First-principles data

RhPCl2 [P3m1], sheet, 3 layers | HISS | computed energy band gap: 2.1 eV
La3Au4Sn2(010) surface [C2/m], 9.4 Å film | HSE03 | computed energy band gap: 0.0 eV
Pt8Sn(001) surface [I4/mmm], 7.9 Å film | HSE12s | computed energy band gap: 0.0 eV
Pt5Ni4 [C2/m] | PBEsol | computed energy band gap: 0.0 eV
Au5In2 [C2/c], (110) surface, 9.6 Å film | HISS | computed energy band gap: 0.0 eV
lutetium orthoniobate(001) surface [C2/m], 20.2 Å film | HSE06 | computed energy band gap: 4.5 eV
yttrium(III) bromide [R-3], sheet, 1 layer | HSE06+D3(BJ) | computed energy band gap: 5.3 eV
BeZn2STe2(10-10) surface [P6_3mc], 6.9 Å film | r2SCAN | computed energy band gap: 2.0 eV
SnGeSiO6(11-20) surface [P312], 7.2 Å film | HSE06 (remark: doubtful: the cells may differ in a second way, such as a distortion that only some of them made, so their differences needn't come from the stated change) | computed energy band gap: 3.7 eV
SrPF [Cmcm] | HSE06 | computed energy band gap: 0.0 eV
Sc2ZrO [Cmmm] | HSE06 | computed energy band gap: 0.0 eV
Sc4TiN4 [I4/m] | HISS | computed energy band gap: 0.0 eV
CoIr3Sb4P4 [P1] | HSE06 | computed energy band gap: 1.1 eV
Ba4Sr2Ca3(100) surface [C2/m], 9.4 Å film | r2SCAN | computed energy band gap: 0.0 eV
Ba2YOsO6(110) surface [Fm-3m], 8.8 Å film | HSE06 (remark: not the ground state) | computed energy band gap: 0.0 eV
LaAuZn2 [Cmcm] | r2SCAN | computed energy band gap: 0.0 eV
SnGe2(110) surface [Imma], 6.0 Å film, hydrogen-capped | HSE06 | computed energy band gap: 2.6 eV
Fe5B2 [Cmmm] | r2SCAN | computed energy band gap: 0.0 eV
LaIrSn3, (100) film, about 10 Å thick (on the ordered crystal's own axes), with Al for the outermost Sn | HSE06 | computed energy band gap: 0.0 eV
KInTe2(100) surface [I4/mcm], 17.1 Å film | HSE06 | computed energy band gap: 2.1 eV
CaMgLaPt2 [F222] | HSE06 | computed energy band gap: 0.0 eV
LiAlSi2O6 [C2/c] | HSE06 | computed energy band gap: 7.5 eV
BeAg2SiSe4 [I-4] | DD-RSH-CAM | computed energy band gap: 2.7 eV
SrCd2Ge2 [I4/mmm] | rev-vdW-DF2 | computed energy band gap: 0.0 eV